Calculated properties

Within HSE06, Na2TiS3 (space group C2/m) is found to have a calculated least direct gap of 2.25 eV.
NaCo3O6 (space group C2/m) was studied in r2SCAN+U, where its density equals 4.32 g/cm³ and its energy above competing phases equals 36 meV/atom.